Simulation summary

1. MgO, (001) film, about 8 Å thick, with S for the outermost O: DFT (LDA) E_vac − E_VBM 4.7 eV
2. HfO₂(100) surface in P4₂/nmc, tetragonal, film 5.3 angstroms in thickness: DFT-PBE E_vac − E_VBM 4.7 eV